At the r2SCAN with HSE06 band edges + a polaron self-interaction correction level, the Mg_Ge defect in α-quartz GeO2 shows a ZPL of the conduction-band-to-defect transition (initial charge state -1) of 2.06 eV, a Franck-Condon shift d_FC for capture of an electron by a center of charge -1 of 1.13 eV, an average phonon energy for electron capture in charge state -1 of 65 meV, a lower limit on the Huang–Rhys factor for electron capture by a center of charge -1 of 17.4, a classical activation energy for non-radiative electron capture by a centre of charge -1 of 0.20 eV and a PL band width W(300 K) for electron capture by the -1 state of 0.69 eV.